Calculated properties

Task: estimate the DFT-r2SCAN result for an In atom (neighbours O at 2.06, 2.11, 2.11, 2.17 and 2.36 Å; nearest metal Zn at 3.01 Å) in a-InGaZnO4 at a low density of 5.24 g/cm³ (defect-free, quenched sample 3) (remark: not checked against measurements; a learned potential made the glass).
Answer: In 1s binding energy shift in the initial-state approximation, relative to the In mean in the pristine film -0.17 eV